DFT results

HfIrAl2 (Cmcm, #63), (0 1 0) surface plane, 4.8 Å film by r2SCAN+SOC -> density of states within about 0.2 eV of the Fermi level 0.847 states/eV per atom
ScInGaCrO6 (R3, #146) by AM05 -> volume 11 Å³/atom
V4Ru4Ni5 (I4/m, #87) by DFT-LDA -> density of states within about 0.4 eV of the Fermi level 0.964 states/eV per atom
Ca2Rh2As (P-1, #2) by OFR2 -> density of states within about 0.4 eV of the Fermi level 0.372 states/eV per atom
FeCoPt (P-6m2), (11-20) surface, 6.1 Å film by AM05 -> density of states within about 0.2 eV of the Fermi level 0.870 states/eV per atom, spin polarisation near the Fermi level -64.71 %, largest spin moment on one atom 3.015 μB
Na3Mn2SbO6 (C2/m, #12), neutral V_{Mn} defect, 48-atom cell by HSE06 hybrid DFT -> computed widest gap near the Fermi level 2.212 eV, computed gap between filled and empty levels 2.212 eV, net spin moment of the cell 3 μB, largest spin moment on one atom 4.439 μB
BaIn2Te4 (I422, #97), neutral V_{Te} defect, 28-atom cell, from the pure elements by MACE-MPA-0 (machine-learned potential) -> formation energy 1.7 eV
orthorhombic iron disilicide, Bi_{Si} defect (site 1 of 2), 1 in 16 by r2SCAN+rVV10 -> computed gap between filled and empty levels 0.175 eV